1. PdNiSi2 (palladium nickel silicide) in #26, (010) facet, 5.9 Å thick layer: AM05 work function 4.19 eV